{"compound": "Rb2WOCl5", "space_group": "I4mm", "method": "PET-OMat-S (machine-learned potential)", "remark": "without LO-TO splitting", "highest zone-center phonon frequency [cm⁻¹]": 875}
{"compound": "KTaAs2", "space_group": "I-42d", "system": "+0.8% biaxial strain in the (001) plane", "method": "PET-OMat-S (machine-learned potential)", "remark": "without LO-TO splitting", "highest zone-center phonon frequency [cm⁻¹]": 285}
{"compound": "K2PbSnAs2", "space_group": "P3m1", "method": "DFT (PBEsol)", "remark": "without LO-TO splitting", "highest zone-center phonon frequency [cm⁻¹]": 206}
{"compound": "stannite Cu2HgSiTe4", "space_group": "I-42m", "system": "under uniaxial strain of +1.6% in the [100] direction, other dimensions fixed", "method": "DFT (r2SCAN)", "remark": "without LO-TO splitting", "highest zone-center phonon frequency [cm⁻¹]": 342}
{"compound": "InBiTa2O8", "space_group": "P-1", "system": "-0.8% biaxial strain parallel to (001)", "method": "MACE-MPA-0 (machine-learned potential)", "remark": "without LO-TO splitting", "highest zone-center phonon frequency [cm⁻¹]": 830}
{"compound": "Mg2Zn2S3Te", "space_group": "Cmmm", "system": "in the unit cell of Mg2Cd2S3Te", "method": "PET-OMat-S (machine-learned potential)", "remark": "without LO-TO splitting", "highest zone-center phonon frequency [cm⁻¹]": 249}
{"compound": "CaCo2SiP", "space_group": "I4mm", "method": "DFT (PBEsol)", "remark": "without LO-TO splitting", "highest zone-center phonon frequency [cm⁻¹]": 394}
{"compound": "Mg2HfZr7Zn2", "space_group": "I4mm", "method": "DFT (PBEsol)", "remark": "without LO-TO splitting", "highest zone-center phonon frequency [cm⁻¹]": 229}
{"compound": "In2PSb", "space_group": "R3m", "system": "on the lattice of In2AsSb", "method": "DFT (r2SCAN)", "remark": "without LO-TO splitting", "highest zone-center phonon frequency [cm⁻¹]": 293}
{"compound": "Li2PbI4", "space_group": "C2/m", "method": "DFT (r2SCAN)", "remark": "without LO-TO splitting", "highest zone-center phonon frequency [cm⁻¹]": 305}
{"compound": "YZnIn5", "space_group": "P4/mmm", "method": "hybrid DFT (HSE06)", "remark": "without LO-TO splitting", "highest zone-center phonon frequency [cm⁻¹]": 165}
{"compound": "SnGeSi4", "space_group": "P3m1", "system": "at 4 GPa", "method": "DFT (r2SCAN)", "remark": "without LO-TO splitting", "highest zone-center phonon frequency [cm⁻¹]": 503}